First-principles data

Al₃InP₄ (No. 215) by DFT (LDA) => conduction-band effective mass 0.46 m_0
Ge3Si13 (Cm), +0.8% biaxial strain in the (001) plane by DFT-PBE => conduction-band effective mass 0.28 m_0
orthorhombic ZnGeN2 (Pna21), +4.5% biaxial strain in the (001) plane by DFT (LDA) => conduction-band effective mass 0.16 m_0
4H-SiC, (112̄0)-plane biaxial strain: +2% by DFT (LDA) => conduction-band effective mass 0.36 m_0; vs measured: unstrained SiC (4H, P63mc): electron mass = 0.4 m_e (per valley with 3 valleys, used for Richardson constant on (0001))
Sn₂SiGe₇C₁₀ (No. 5), applied [100]–[001] shear of +1.5% by DFT (r2SCAN) => conduction-band effective mass 0.34 m_0
Na3OCl (Pm-3m) by DFT-PBE => conduction-band effective mass 0.36 m_0
Ge₂SiN₄ (No. 11), (001)-plane biaxial strain: +1.5% by DFT-PBE => conduction-band effective mass 0.31 m_0
MgO, ε_[110] = -1.5%, uniaxial by PBE+D3(BJ) => conduction-band effective mass 0.35 m_0